Simulation summary

Within LDA, CrC (#225) (remark: doubtful) is found to have a shear modulus (Hill average) of 180.8 GPa, a Young's modulus (Hill average) of 468.9 GPa, an elastic constant C11 of 749.0 GPa, an elastic constant C12 of 202.8 GPa, an elastic constant C44 of 136.3 GPa and a Poisson's ratio (Hill average) of 0.297.
Within PBEsol, CdTiN2 (I-42d) (on the lattice of ZnTiN2) is found to have a shear modulus (Hill average) of 23.17 GPa, a Young's modulus (Hill average) of 67.63 GPa, an elastic constant C11 of 296.6 GPa, an elastic constant C12 of 266.1 GPa and an elastic constant C13 of 266.9 GPa.
BaSrAgAs (#216) was studied in PET-MAD-S 1.6 (machine-learned potential), where its shear modulus (Hill average) equals 18.95 GPa, its Young's modulus (Hill average) equals 48.57 GPa, its elastic constant C11 equals 78.88 GPa, its elastic constant C12 equals 16.08 GPa, its elastic constant C44 equals 13.35 GPa and its Poisson's ratio (Hill average) equals 0.281.
Co2Pt2Cu (Imm2) was studied in PET-OMat-S (machine-learned potential), where its shear modulus (Hill average) equals 68.47 GPa, its Young's modulus (Hill average) equals 183.8 GPa, its Poisson's ratio (Hill average) equals 0.343, its longitudinal speed of sound in a polycrystal equals 4.457 km/s, its transverse speed of sound in a polycrystal equals 2.181 km/s and its elastic Debye temperature equals 308.7 K.
As measured, TiCr2AlC2 (P63/mmc) has a shear modulus of 133 GPa (ceramic) and a Young's modulus of 315 GPa (ceramic). Within HSE06, TiCr2AlC2 (#194) (remark: doubtful) is found to have a shear modulus (Hill average) of 115.6 GPa, a Young's modulus (Hill average) of 280.1 GPa, an elastic constant C11 of 357.7 GPa, an elastic constant C12 of 102.7 GPa, an elastic constant C13 of 59.30 GPa and an elastic constant C33 of 308.9 GPa.
Within PET-MAD-S 1.6 (machine-learned potential), Sr3Mg2Ag2P4 (#164) is found to have a shear modulus (Hill average) of 40.57 GPa, a Young's modulus (Hill average) of 98.24 GPa, an elastic constant C11 of 124.3 GPa, an elastic constant C12 of 33.50 GPa, an elastic constant C13 of 28.71 GPa and an elastic constant C33 of 87.04 GPa.
Within PET-OMat-S (machine-learned potential), BaRu3Ni2 (#191) is found to have a shear modulus (Hill average) of 37.11 GPa, a Young's modulus (Hill average) of 101.9 GPa, an elastic constant C11 of 164.6 GPa, an elastic constant C12 of 120.4 GPa, an elastic constant C13 of 108.6 GPa and an elastic constant C33 of 206.7 GPa.
Within PET-OMAD-S (machine-learned potential), Ti2RuRh5 (#139) is found to have a shear modulus (Hill average) of 127.3 GPa, a Young's modulus (Hill average) of 324.2 GPa, an elastic constant C11 of 439.8 GPa, an elastic constant C12 of 94.57 GPa, an elastic constant C13 of 180.2 GPa and an elastic constant C33 of 354.1 GPa.
Within rVV10, Xe (#194) (at 1.5 GPa) is found to have a shear modulus (Hill average) of 6.38 GPa, a Young's modulus (Hill average) of 16.72 GPa, an elastic constant C11 of 23.99 GPa, an elastic constant C12 of 11.90 GPa and an elastic constant C13 of 8.27 GPa.
Na2HgSnSSe3 (#8) was studied in PET-OMAD-S (machine-learned potential), where its shear modulus (Hill average) equals 8.15 GPa, its Young's modulus (Hill average) equals 22.12 GPa, its Poisson's ratio (Hill average) equals 0.357, its longitudinal speed of sound in a polycrystal equals 2.729 km/s, its transverse speed of sound in a polycrystal equals 1.286 km/s and its elastic Debye temperature equals 144.1 K.
Within SevenNet-l3i5 (machine-learned potential), Cu2CdSnSeS3 (#1) is found to have a shear modulus (Hill average) of 18.00 GPa, a Young's modulus (Hill average) of 49.09 GPa, a Poisson's ratio (Hill average) of 0.363, a longitudinal speed of sound in a polycrystal of 4.140 km/s, a transverse speed of sound in a polycrystal of 1.918 km/s and an elastic Debye temperature of 227.4 K.
TiFe2Si (#225) (using the TiFe2Ge cell parameters) was studied in r2SCAN, where its shear modulus (Hill average) equals 148.4 GPa, its Young's modulus (Hill average) equals 358.1 GPa, its elastic constant C11 equals 414.8 GPa, its elastic constant C12 equals 97.60 GPa and its elastic constant C44 equals 142.0 GPa.
C10H6N2Se2 (#2) was studied in r2SCAN+D3(BJ), where its shear modulus (Hill average) equals 4.50 GPa, its Young's modulus (Hill average) equals 12.01 GPa and its Poisson's ratio (Hill average) equals 0.334.
Within MACE-MPA-0 (machine-learned potential), Ti3Mo13 (#38) is found to have a shear modulus (Hill average) of 92.31 GPa, a Young's modulus (Hill average) of 248.4 GPa, a Poisson's ratio (Hill average) of 0.346, a longitudinal speed of sound in a polycrystal of 6.538 km/s, a transverse speed of sound in a polycrystal of 3.176 km/s and an elastic Debye temperature of 423.6 K.
TaNiGa2 (#123) was studied in PET-OMat-S (machine-learned potential), where its shear modulus (Hill average) equals 68.22 GPa, its Young's modulus (Hill average) equals 178.1 GPa, its elastic constant C11 equals 215.8 GPa, its elastic constant C12 equals 115.3 GPa, its elastic constant C13 equals 117.7 GPa and its elastic constant C33 equals 239.5 GPa.
BaFeCoO6 (#149) (at 1.5 GPa) was studied in HSE06, where its shear modulus (Hill average) equals 44.73 GPa, its Young's modulus (Hill average) equals 118.4 GPa, its elastic constant C11 equals 208.2 GPa, its elastic constant C12 equals 90.35 GPa, its elastic constant C13 equals 70.85 GPa and its elastic constant C33 equals 146.8 GPa.
Within MACE-MPA-0 (machine-learned potential), TaPd5Zn4 (P4/mmm) is found to have a shear modulus (Hill average) of 56.38 GPa, a Young's modulus (Hill average) of 149.7 GPa, an elastic constant C11 of 222.0 GPa, an elastic constant C12 of 99.43 GPa, an elastic constant C13 of 122.2 GPa and an elastic constant C33 of 171.8 GPa.
Within CHGNet 0.3.0 (machine-learned potential), UGe3 (#221) is found to have a shear modulus (Hill average) of 23.47 GPa, a Young's modulus (Hill average) of 64.05 GPa, an elastic constant C11 of 106.4 GPa, an elastic constant C12 of 64.86 GPa, an elastic constant C44 of 25.47 GPa and a Poisson's ratio (Hill average) of 0.364.
Hf3Pt (Cmcm) was studied in PET-OMat-S (machine-learned potential), where its shear modulus (Hill average) equals 33.44 GPa, its Young's modulus (Hill average) equals 92.21 GPa, its Poisson's ratio (Hill average) equals 0.379, its longitudinal speed of sound in a polycrystal equals 3.419 km/s, its transverse speed of sound in a polycrystal equals 1.511 km/s and its elastic Debye temperature equals 184.9 K.
Ag2CdSiSTe3 (P1) (P1 order with 50% unlike pairs) was studied in PET-MAD-S 1.6 (machine-learned potential), where its shear modulus (Hill average) equals 13.54 GPa, its Young's modulus (Hill average) equals 36.80 GPa, its highest zone-centre vibration of the computed cell equals 488.2 cm⁻¹, its energy relative to the Cm order with 67% unlike pairs equals 5.513 meV/atom, its Poisson's ratio (Hill average) equals 0.358 and its longitudinal speed of sound in a polycrystal equals 3.334 km/s.
WAu2 (#191) was studied in MACE-MPA-0 (machine-learned potential), where its shear modulus (Hill average) equals 64.64 GPa, its Young's modulus (Hill average) equals 176.3 GPa, its elastic constant C11 equals 294.1 GPa, its elastic constant C12 equals 165.8 GPa, its elastic constant C13 equals 140.4 GPa and its elastic constant C33 equals 484.5 GPa.
Within r2SCAN, CaYPTe (#160) (using the CaLaPTe cell parameters) is found to have a shear modulus (Hill average) of 31.82 GPa, a Young's modulus (Hill average) of 75.12 GPa, an elastic constant C11 of 84.46 GPa, an elastic constant C12 of 17.40 GPa and an elastic constant C13 of 17.90 GPa.
Within EAM (force field), Cu3Ta13 (#38) is found to have a shear modulus (Hill average) of 53.72 GPa, a Young's modulus (Hill average) of 143.7 GPa, a Poisson's ratio (Hill average) of 0.338, a longitudinal speed of sound in a polycrystal of 3.755 km/s, a transverse speed of sound in a polycrystal of 1.858 km/s and an elastic Debye temperature of 241.7 K.
In the lab, PbS (Fm-3m) shows a Poisson's ratio of 0.267 (isotropic-solid value). In the lab, PbS (cubic, Fm-3m) shows a Young's modulus of 84 GPa (293 K, polycrystal average from single-crystal data). In the lab, PbS (galena, Fm-3m) shows a shear modulus of 31.9 GPa (single crystal, 298 K). Within LDA, PbS (#139) is found to have a shear modulus (Hill average) of 35.34 GPa, a Young's modulus (Hill average) of 90.06 GPa and a Poisson's ratio (Hill average) of 0.274.